Computed values

We ran PBEsol on a neutral Se-on-In antisite (site 7 of 8) in a sheet of In$_{8}$Te$_{2}$Se$_{3}$S$_{3}$ (32-atom supercell) and found that its total spin magnetic moment of the cell is 1 Bohr magnetons and its maximum local spin moment is 0.302 Bohr magnetons. When a neutral Te-on-Cr antisite in CsCrTe$_{2}$ [R$\bar{3}$m] (28-atom supercell) is calculated with r2SCAN, the total spin magnetic moment of the cell is 19 Bohr magnetons and the maximum local spin moment is 3.427 Bohr magnetons. We ran HSE06 on substitutional Te on the Sb site in CsSnSb [P6$_{3}$mc] (sublattice concentration 1/8) (remark: doubtful) and found that its total spin magnetic moment of the cell is 0.000 Bohr magnetons and its maximum local spin moment is 0.000 Bohr magnetons. When substitutional Os on the Ru site in SrRu$_{2}$O$_{6}$ [P$\bar{3}$1m] (sublattice concentration 1/6) is calculated with r2SCAN, the total spin magnetic moment of the cell is 0.000 Bohr magnetons.